AuO (P21/c, monoclinic) was studied in r²SCAN, where its nearest neighbours (Au–O) equals 2.01 Å.
Within r²SCAN, Cu3ZnF7 (R3m) is found to have a log moment slope with log volume of -0.02 and a hydrostatic bulk modulus of 62.6 GPa.
Within r2SCAN+rVV10 shifted to the HSE06 gap, IrNbS4 (Pmn21, orthorhombic) is found to have a refractive index at long wavelengths of 3.50, an electronic permittivity of 12.3, a refractive index at 589 nm of 3.39, a birefringence at long wavelengths of 1.000, a birefringence at 589 nm of 0.708 and an onset of direct absorption at 1 per μm of 0.93 eV.
Within r2SCAN shifted to the HSE06 gap, Ag3SbSe3 (P21/c, monoclinic) is found to have a refractive index at 589 nm (at 15° from c) of 3.77, a refractive index at 589 nm (at 11° from a) of 3.90 and a refractive index at 589 nm (along b) of 4.05.
Within r²SCAN, Rh2NiSc6 (Fmmm, orthorhombic) is found to have a site moments (Ni) of 0.49 μB and a site moments (Rh) of 0.16 μB.
PtPd4 (I4/m, tetragonal) was studied in r²SCAN, where its field gradient Vzz (Pd) equals 0.78 ×10²¹ V/m², its field gradient's asymmetry (Pd) equals 0.52, its quadrupole coupling size (Pd) equals 12.4 MHz and its highest NQR line (Pd) equals 3.55 MHz.
CuMgSe2O6 (C2/m, monoclinic) was studied in r2SCAN+U, where its mean spins with what they induce (Cu) equals 1 μB.
Li4BH10N3 (I213, cubic) was studied in r²SCAN, where its gap slope with pressure equals 109 meV/GPa, its calculated gap slope with log volume equals -2.59 eV, its calculated least direct gap slope with log volume equals -2.84 eV and its hydrostatic bulk modulus equals 23.8 GPa.